Calculated properties

crystal; symmetry; theory; result
K4BaV2S8; Ibam; r2SCAN+rVV10; "electron occupation of the 3p subshell per potassium atom 6.0; DOS-weighted average of E − E_VBM over occupied K 3p states -13.02 eV; electron occupation of the 5p subshell per barium atom 6.0; DOS-weighted average of E − E_VBM over occupied Ba 5p states -11.82 eV; electron occupation of the 3d subshell per vanadium atom 3.7; DOS-weighted average of E − E_VBM over occupied V 3d states -2.32 eV"
Cs2RbTiBr6; Pmmn; r2SCAN+U+rVV10; "electron occupation of the 4p subshell per bromine atom 5.6; DOS-weighted average of E − E_VBM over occupied Br 4p states -2.28 eV"
U3Hf2ZrN6; C2/m; r2SCAN; "electron occupation of the 6d subshell per uranium atom 2.0; band center ε_6d − EF of occupied U states -3.47 eV; electron occupation of the 5f subshell per uranium atom 2.9; band center ε_5f − EF of occupied U states -1.08 eV; electron occupation of the 5d subshell per hafnium atom 2.2; band center ε_5d − EF of occupied Hf states -4.27 eV"
LiPuOTe; P4/nmm; r2SCAN; "electron occupation of the 6d subshell per plutonium atom 1.5; DOS-weighted average of E − E_VBM over occupied Pu 6d states -4.86 eV; electron occupation of the 5f subshell per plutonium atom 5.3; DOS-weighted average of E − E_VBM over occupied Pu 5f states -1.09 eV; electron occupation of the 2p subshell per oxygen atom 4.7; DOS-weighted average of E − E_VBM over occupied O 2p states -4.87 eV"
La2SF4; P42/mnm; r2SCAN; "electron occupation of the 5d subshell per lanthanum atom 1.1; DOS-weighted average of E − E_VBM over occupied La 5d states -3.41 eV; electron occupation of the 4f subshell per lanthanum atom 0.2; DOS-weighted average of E − E_VBM over occupied La 4f states -2.63 eV; electron occupation of the 3p subshell per sulfur atom 4.7; DOS-weighted average of E − E_VBM over occupied S 3p states -0.65 eV"
Dy2OsB6; Pbam; r2SCAN; "electron occupation of the 5d subshell per dysprosium atom 2.1; band center ε_5d − EF of occupied Dy states -4.22 eV; electron occupation of the 5d subshell per osmium atom 6.7; band center ε_5d − EF of occupied Os states -3.63 eV; electron occupation of the 2p subshell per boron atom 2.5; band center ε_2p − EF of occupied B states -4.58 eV"
cubic antiperovskite Mg3SbN; -; r2SCAN; "electron occupation of the 5s subshell per antimony atom 1.8; DOS-weighted average of E − E_VBM over occupied Sb 5s states -9.33 eV; electron occupation of the 5p subshell per antimony atom 5.0; DOS-weighted average of E − E_VBM over occupied Sb 5p states -2.39 eV; electron occupation of the 2p subshell per nitrogen atom 5.0; DOS-weighted average of E − E_VBM over occupied N 2p states -2.94 eV"
Sc4In3Ge; Pmm2; r2SCAN; "electron occupation of the 4s subshell per germanium atom 1.4; band center ε_4s − EF of occupied Ge states -8.60 eV; electron occupation of the 4p subshell per germanium atom 3.3; band center ε_4p − EF of occupied Ge states -2.59 eV"
Nb5Pt4Au; P4/mmm; r2SCAN; "electron occupation of the 4d subshell per niobium atom 4.2; band center ε_4d − EF of occupied Nb states -2.53 eV; electron occupation of the 5d subshell per platinum atom 8.8; band center ε_5d − EF of occupied Pt states -4.21 eV; electron occupation of the 5d subshell per gold atom 9.5; band center ε_5d − EF of occupied Au states -5.40 eV"
BaPdPt2Ga4; R-3m; r2SCAN; "electron occupation of the 4s subshell per gallium atom 1.2; band center ε_4s − EF of occupied Ga states -6.58 eV; electron occupation of the 4p subshell per gallium atom 2.2; band center ε_4p − EF of occupied Ga states -3.76 eV"
AgTiMoO6; P1; r2SCAN; "electron occupation of the 2p subshell per oxygen atom 4.8; DOS-weighted average of E − E_VBM over occupied O 2p states -3.08 eV"
MgSiTeO6; P-31c; r2SCAN; "electron occupation of the 3p subshell per silicon atom 0.8; DOS-weighted average of E − E_VBM over occupied Si 3p states -4.74 eV; electron occupation of the 5s subshell per tellurium atom 0.7; DOS-weighted average of E − E_VBM over occupied Te 5s states -9.54 eV; electron occupation of the 5p subshell per tellurium atom 1.3; DOS-weighted average of E − E_VBM over occupied Te 5p states -5.37 eV"
La2YGaN; P4/mmm; r2SCAN; "electron occupation of the 4s subshell per gallium atom 1.2; band center ε_4s − EF of occupied Ga states -5.72 eV; electron occupation of the 4p subshell per gallium atom 2.3; band center ε_4p − EF of occupied Ga states -1.29 eV; electron occupation of the 2p subshell per nitrogen atom 4.0; band center ε_2p − EF of occupied N states -3.40 eV"
LaCo4Ge4; I4/m; r2SCAN; "electron occupation of the 4s subshell per germanium atom 1.4; band center ε_4s − EF of occupied Ge states -9.32 eV; electron occupation of the 4p subshell per germanium atom 2.9; band center ε_4p − EF of occupied Ge states -3.82 eV"
TiNb5; Cmmm; r2SCAN; "electron occupation of the 3d subshell per titanium atom 2.7; band center ε_3d − EF of occupied Ti states -1.22 eV; electron occupation of the 4d subshell per niobium atom 4.3; band center ε_4d − EF of occupied Nb states -1.65 eV"
HfAgIn; Cmcm; r2SCAN; "electron occupation of the 5d subshell per hafnium atom 3.2; band center ε_5d − EF of occupied Hf states -2.01 eV; electron occupation of the 4d subshell per silver atom 9.7; band center ε_4d − EF of occupied Ag states -5.62 eV; electron occupation of the 5s subshell per indium atom 1.1; band center ε_5s − EF of occupied In states -6.42 eV"
La3NiPd2Sn3; P-62m; r2SCAN; "electron occupation of the 4d subshell per palladium atom 9.2; band center ε_4d − EF of occupied Pd states -3.55 eV; electron occupation of the 5s subshell per tin atom 1.4; band center ε_5s − EF of occupied Sn states -7.62 eV; electron occupation of the 5p subshell per tin atom 2.8; band center ε_5p − EF of occupied Sn states -2.71 eV"
Co5Si; Cmmm; r2SCAN; "electron occupation of the 3d subshell per cobalt atom 7.8; band center ε_3d − EF of occupied Co states -3.08 eV; electron occupation of the 3p subshell per silicon atom 3.2; band center ε_3p − EF of occupied Si states -5.24 eV"
CaLa2Se3; Immm; r2SCAN+rVV10; "electron occupation of the 5d subshell per lanthanum atom 2.2; electron occupation of the 4f subshell per lanthanum atom 0.2; band center ε_4f − EF of occupied La states -2.67 eV; electron occupation of the 4p subshell per selenium atom 4.7; band center ε_4p − EF of occupied Se states -4.38 eV"
Sc2HfNbN4; P2/m; r2SCAN; "electron occupation of the 3d subshell per scandium atom 1.5; band center ε_3d − EF of occupied Sc states -4.25 eV; electron occupation of the 5d subshell per hafnium atom 2.2; band center ε_5d − EF of occupied Hf states -4.86 eV; electron occupation of the 4d subshell per niobium atom 3.4; band center ε_4d − EF of occupied Nb states -4.01 eV"
La6NiAg2; P21/c; r2SCAN; "electron occupation of the 4d subshell per silver atom 9.7; band center ε_4d − EF of occupied Ag states -5.27 eV"
CuMnGaO4; P4122; r2SCAN+U; "electron occupation of the 3d subshell per copper atom 9.7; DOS-weighted average of E − E_VBM over occupied Cu 3d states -1.32 eV; electron occupation of the 3d subshell per manganese atom 4.8; DOS-weighted average of E − E_VBM over occupied Mn 3d states -5.13 eV; electron occupation of the 4s subshell per gallium atom 0.5; DOS-weighted average of E − E_VBM over occupied Ga 4s states -7.30 eV"
Ba2InUO6; I4/m; r2SCAN+U; "electron occupation of the 5p subshell per barium atom 5.9; DOS-weighted average of E − E_VBM over occupied Ba 5p states -11.95 eV; electron occupation of the 5s subshell per indium atom 0.6; DOS-weighted average of E − E_VBM over occupied In 5s states -5.92 eV; electron occupation of the 5p subshell per indium atom 0.7; DOS-weighted average of E − E_VBM over occupied In 5p states -4.02 eV"
ZrCo3Al2; P4/mmm; r2SCAN; "electron occupation of the 4d subshell per zirconium atom 3.2; band center ε_4d − EF of occupied Zr states -2.56 eV; electron occupation of the 3d subshell per cobalt atom 7.9; band center ε_3d − EF of occupied Co states -2.00 eV; electron occupation of the 3p subshell per aluminum atom 2.4; band center ε_3p − EF of occupied Al states -3.88 eV"
Ba4Sn3O10; I4/mmm; r2SCAN; "electron occupation of the 2p subshell per oxygen atom 5.2; DOS-weighted average of E − E_VBM over occupied O 2p states -1.53 eV"
Sc2Ga3; Fdd2; r2SCAN; "electron occupation of the 3d subshell per scandium atom 1.9; band center ε_3d − EF of occupied Sc states -1.65 eV; electron occupation of the 4s subshell per gallium atom 1.1; band center ε_4s − EF of occupied Ga states -6.54 eV; electron occupation of the 4p subshell per gallium atom 2.3; band center ε_4p − EF of occupied Ga states -3.13 eV"
Rb2ZnSbH; P21/m; r2SCAN+rVV10; "electron occupation of the 4p subshell per rubidium atom 6.0; DOS-weighted average of E − E_VBM over occupied Rb 4p states -11.69 eV; electron occupation of the 3d subshell per zinc atom 10; DOS-weighted average of E − E_VBM over occupied Zn 3d states -6.75 eV; electron occupation of the 5s subshell per antimony atom 1.8; DOS-weighted average of E − E_VBM over occupied Sb 5s states -7.98 eV"
perovskite KCuF3; I4/mcm; r2SCAN+U; "electron occupation of the 3p subshell per potassium atom 6.0; DOS-weighted average of E − E_VBM over occupied K 3p states -10.80 eV; electron occupation of the 3d subshell per copper atom 9.1; DOS-weighted average of E − E_VBM over occupied Cu 3d states -2.82 eV; electron occupation of the 2p subshell per fluorine atom 5.8; DOS-weighted average of E − E_VBM over occupied F 2p states -2.81 eV"
NiAl; P213; r2SCAN; "electron occupation of the 3d subshell per nickel atom 8.9; band center ε_3d − EF of occupied Ni states -2.08 eV; electron occupation of the 3p subshell per aluminum atom 2.4; band center ε_3p − EF of occupied Al states -4.04 eV"
NaAc4AuO8; Cmmm; r2SCAN; "electron occupation of the 2p subshell per oxygen atom 4.8; DOS-weighted average of E − E_VBM over occupied O 2p states -1.43 eV"
Zr2TiNi2Pd2As4; Pm; r2SCAN; "electron occupation of the 4d subshell per zirconium atom 3.1; band center ε_4d − EF of occupied Zr states -2.95 eV; electron occupation of the 3d subshell per titanium atom 2.9; band center ε_3d − EF of occupied Ti states -2.24 eV; electron occupation of the 3d subshell per nickel atom 8.9; band center ε_3d − EF of occupied Ni states -1.99 eV"
U2NpO6; P-3m1; r2SCAN+U; "electron occupation of the 5f subshell per neptunium atom 3.7; DOS-weighted average of E − E_VBM over occupied Np 5f states -1.91 eV; electron occupation of the 2p subshell per oxygen atom 4.7; DOS-weighted average of E − E_VBM over occupied O 2p states -4.33 eV"